Computed values

According to HISS, AlFeB2O6 (R-3) (remark: not the ground state) has a computed band gap of 4.79 eV.

At the DFT-PBEsol level, Si7Ge (I-42m) shows a volume of 20.4 Å³ per atom.

At the optB88-vdW level, Co2Pt3Cu (P4/mmm) shows a density of states within about 0.4 eV of the Fermi level of 1.031 states/eV per atom, a spin polarisation near the Fermi level of -45.27 % and a largest spin moment on one atom of 1.867 μB.

At the DFT (LDA) level, SiGe (Iba2) shows a volume of 19.2 Å³ per atom.

According to PET-OMAD-S (machine-learned potential), W3Zn2CdIn6 (Fmmm) has a bulk modulus of 136 GPa.

According to DFT-PBEsol, LiVF6 (C2/m) (ε_[001] = -2.4%, uniaxial) has a mean electronic relative permittivity of 2.462 and a long-wavelength refractive index (mean over directions) of 1.569.

At the DFT-r2SCAN level, Ca3Ga3Ge2SbO14 (P321) shows an electron effective mass of 0.40 electron masses.

At the DFT-r2SCAN level, Co3NCl2I (Pm) (remark: doubtful: it includes the strain energy of another functional's geometry) shows a formation energy of -0.28 eV per atom.